Hg3GeO4 [P1], (100) in-plane biaxial strain of +1.5% by HSE06+D3(BJ) => calculated band gap 2.8 eV
SrBPO5 [P3221], on the lattice of BaBPO5 by DFT (PBEsol) => calculated band gap 4.9 eV
FeSeO [P21/c], at 10 GPa by PET-OMat-S (machine-learned potential) => volume 14 Å³ per atom
intermetallic NiCu3InBi [P3m1] by DFT (PBEsol) => formation energy 0.1 eV per atom